| Crystal | Space group | Case | Method | Highest long-lived on-site d-electron moment in the paramagnetic (PM) phase [μB] | Largest equal-time local magnetic moment of any d shell [μB] |
|---|---|---|---|---|---|
| trigonal Sn₂Co₃Ni₆Pd | P3̄m1, No. 164 | on the lattice of PdNi6Au3Sn2 | PBEsol+DMFT | 1.796 | 1.937 |